When the reaction La* + 3 Cl* + 3 HCOOH(g) → La vacancy + La(HCOO)3(g) + 3 HCl(g) at a top La atom (originally bonded to 8 Cl) on LaCl3(10-10) facet (1.96 nm² cell) is calculated with rev-vdW-DF2//r2SCAN+rVV10 (remark: r2SCAN+rVV10 missed its lab check on which materials etch), the overall reaction energy per atom removed is 4.12 eV.

We ran RPBE//r2SCAN+rVV10 on the reaction Hf* + 4 F* + 4 C2H6(g) → Hf vacancy + Hf(C2H5)4(g) + 4 HF(g) at a top Hf atom (originally bonded to 6 F; already out on the surface, 6.3 Å from its lattice site) on fluorinated monoclinic HfO2(-111), with 18.3 F per nm² (in a rebuilt form of the surface, 1.31 nm² cell) (remark: r2SCAN+rVV10 missed its lab check on which materials etch; the surface has many rebuilt forms, and lower ones may exist; the surface is metastable, as it has a lower form) and found that its overall reaction energy per atom removed is 11.04 eV.

When the reaction Pb* + 2 F* + Ga(NMe2)3(g) → Pb vacancy + PbF(NMe2)(g) + GaF(NMe2)2(g) at a top Pb atom (originally bonded to 7 F) on PbF2(111) in the β phase (1.35 nm² cell) is calculated with RPBE//r2SCAN+rVV10 (remark: r2SCAN+rVV10 missed its lab check on which materials etch; may include a rearrangement of the surface; the vacancy's form may be peculiar to r2SCAN+rVV10), the overall reaction energy per atom removed is 2.83 eV.

When the reaction Ni* + 2 Cl* + H2(g) → NiHCl(g) + HCl(g) at the added Ni atom (originally bonded to 4 Cl) on NiCl2(10-14) with one added NiCl2 unit (1.44 nm² cell) is calculated with RPBE//r2SCAN+rVV10 (remark: r2SCAN+rVV10 missed its lab check on which materials etch; its electronic state is in doubt), the overall reaction energy per atom removed is 1.72 eV.

When the etch reaction HfF4(s) + 4 CF3COOH(g) → Hf(CF3COO)4(g) + 4 HF(g) of bulk crystalline HfF4 (space group C2/c) is calculated with HSE06-D3(BJ)//r2SCAN+rVV10 (remark: only r2SCAN+rVV10 has a lab check's verdict), the overall reaction energy per atom removed is 3.13 eV.

We ran HSE06-D3(BJ)//r2SCAN+rVV10 on the etch reaction LaF3(s) + 2 PEt3(g) → LaF3(PEt3)2(g) of bulk LaF3 (space group P-3c1) (remark: only r2SCAN+rVV10 has a lab check's verdict) and found that its overall reaction energy per atom removed is 2.54 eV.

When the reaction Zr* + 4 F* + 4 Hacac(g) → Zr vacancy + Zr(acac)4(g) + 4 HF(g) at a top Zr atom (originally bonded to 6 F) on amorphous ZrF4 (1.39 nm² cell) is calculated with HSE06-D3(BJ)//r2SCAN+rVV10 (remark: r2SCAN+rVV10 missed its lab check on which materials etch; one site of one small amorphous model), the overall reaction energy per atom removed is 2.91 eV.

We ran HSE06-D3(BJ)//r2SCAN+rVV10 on the reaction Al* + 3 F* + 3 Ga(NMe2)3(g) → Al vacancy + Al(NMe2)3(g) + 3 GaF(NMe2)2(g) at a top Al atom (originally bonded to 6 F) on six-coordinate site of α-AlF3(01-12) (1.92 nm² cell) (remark: r2SCAN+rVV10 missed its lab check on which materials etch) and found that its overall reaction energy per atom removed is 6.23 eV.

When the reaction Cu* + 2 Cl* + 2 SMe2(g) → Cu vacancy + CuCl2(SMe2)2(g) at a top Cu atom (originally bonded to 4 Cl) on CuCl2(001) facet (1.67 nm² cell) is calculated with RPBE//r2SCAN+rVV10 (remark: not checked against measurements; a lower magnetic state may exist; its electronic state is in doubt), the overall reaction energy per atom removed is 0.11 eV.

We ran rev-vdW-DF2//r2SCAN+rVV10 on the reaction Ti* + 4 F* + 4 H2(g) → Ti vacancy + TiH4(g) + 4 HF(g) at a top Ti atom (originally bonded to 4 O and 2 F) on fluorinated anatase TiO2(101), with 10.3 F per nm² (1.16 nm² cell) (remark: r2SCAN+rVV10 missed its lab check on which materials etch) and found that its overall reaction energy per atom removed is 12.03 eV.

We ran r2SCAN+rVV10 on the reaction Sc* + 3 F* + 2 CH3COOH(g) → Sc vacancy + ScF(CH3COO)2(g) + 2 HF(g) at a top Sc atom (originally bonded to 5 F) on ScF3(100) at its fivefold site (1.62 nm² cell) (remark: this method missed its lab check on which materials etch; includes a rearrangement of the surface; the vacancy's form may be peculiar to r2SCAN+rVV10) and found that its overall reaction energy per atom removed is 4.78 eV.

We ran RPBE//r2SCAN+rVV10 on the reaction Mg* + 2 F* + Hacnac(g) → Mg vacancy + MgF(acnac)(g) + HF(g) (acnac = 4-iminopent-2-en-2-olate) at a top Mg atom (originally bonded to 5 F) on MgF2(110) facet (1.58 nm² cell) (remark: r2SCAN+rVV10 missed its lab check on which materials etch) and found that its overall reaction energy per atom removed is 3.91 eV.

We ran ωB97M-V//r2SCAN+rVV10 on the reaction Ga* + 3 F* + 2 NH3(g) → Ga vacancy + GaF(NH2)2(g) + 2 HF(g) at a top Ga atom (originally bonded to 5 F) on GaF3(01-12) at its fivefold site (2.01 nm² cell) (remark: r2SCAN+rVV10 missed its lab check on which materials etch) and found that its overall reaction energy per atom removed is 5.20 eV.

When the reaction Y* + 3 F* + 2 pyridine(g) → Y vacancy + YF3(py)2(g) (py = pyridine) at a top Y atom (originally bonded to 3 O and 3 F) on fluorinated bixbyite Y2O3(111), with 3.1 F per nm² (1.94 nm² cell) is calculated with ωB97M-V//r2SCAN+rVV10 (remark: not checked against measurements), the overall reaction energy per atom removed is 6.44 eV.

We ran HSE06-D3(BJ)//r2SCAN+rVV10 on the etch reaction CrF3(s) + 2 CH4(g) → CrF(CH3)2(g) + 2 HF(g) of bulk CrF3 (space group R-3c) (remark: only r2SCAN+rVV10 has a lab check's verdict) and found that its overall reaction energy per atom removed is 6.39 eV.

When the etch reaction FeF3(s) + Hhfac(g) → FeF2(hfac)(g) + HF(g) of bulk crystalline FeF3 (space group R-3c) is calculated with ωB97M-V//r2SCAN+rVV10 (remark: only r2SCAN+rVV10 has a lab check's verdict), the overall reaction energy per atom removed is 2.10 eV.

We ran RPBE//r2SCAN+rVV10 on the etch reaction SnF4(s) + 3 NH3(g) → SnF(NH2)3(g) + 3 HF(g) of bulk crystalline SnF4 (space group I4/mmm) (remark: only r2SCAN+rVV10 has a lab check's verdict) and found that its overall reaction energy per atom removed is 1.76 eV.

When the reaction Mn* + 2 Cl* + H(Me2amd)(g) → Mn vacancy + MnCl(Me2amd)(g) + HCl(g) (Me2amd = N,N'-dimethylacetamidinate) at a top Mn atom (originally bonded to 5 Cl) on MnCl2(10-14) (1.58 nm² cell) is calculated with ωB97M-V//r2SCAN+rVV10 (remark: r2SCAN+rVV10 missed its lab check on which materials etch), the overall reaction energy per atom removed is 3.43 eV.

When the reaction Cu* + Cl* + NH3(g) → Cu vacancy + CuCl(NH3)(g) at a top Cu atom (originally bonded to 3 Cl) on CuCl(110) facet (1.60 nm² cell) is calculated with HSE06-D3(BJ)//r2SCAN+rVV10 (remark: not checked against measurements; the whole slab distorted, so it may not be the real surface), the overall reaction energy per atom removed is 1.08 eV.

We ran ωB97M-V//r2SCAN+rVV10 on the reaction Zn* + 2 F* + 2 HCl(g) → Zn vacancy + ZnCl2(g) + 2 HF(g) at a top Zn atom (originally bonded to 5 F) on ZnF2(101) facet (1.32 nm² cell) (remark: r2SCAN+rVV10 missed its lab check on which materials etch) and found that its overall reaction energy per atom removed is 2.25 eV.

When the etch reaction InF3(s) + NMe3(g) → InF3(NMe3)(g) of bulk crystalline InF3 (space group R-3c) is calculated with HSE06-D3(BJ)//r2SCAN+rVV10 (remark: only r2SCAN+rVV10 has a lab check's verdict), the overall reaction energy per atom removed is 1.65 eV.

When the reaction Pd* + 2 Cl* + 2 Hhfac(g) → Pd vacancy + Pd(hfac)2(g) + 2 HCl(g) at a top Pd atom (originally bonded to 4 Cl) on α-PdCl2(110) (1.55 nm² cell) is calculated with RPBE//r2SCAN+rVV10 (remark: r2SCAN+rVV10 missed its lab check on which materials etch), the overall reaction energy per atom removed is 1.40 eV.

When the etch reaction CuI(s) + 2 PMe3(g) → CuI(PMe3)2(g) of bulk crystalline CuI (space group F-43m) is calculated with rev-vdW-DF2//r2SCAN+rVV10 (remark: only r2SCAN+rVV10 has a lab check's verdict), the overall reaction energy per atom removed is -0.79 eV.

We ran ωB97M-V//r2SCAN+rVV10 on the reaction Hf* + 4 F* + Zn(C2H5)2(g) → Hf vacancy + HfF3(C2H5)(g) + ZnF(C2H5)(g) at a top Hf atom (originally bonded to 6 F) on amorphous HfOF2 (a-HfOF2) (1.39 nm² cell) (remark: r2SCAN+rVV10 missed its lab check on which materials etch; one site of one small amorphous model) and found that its overall reaction energy per atom removed is 4.10 eV.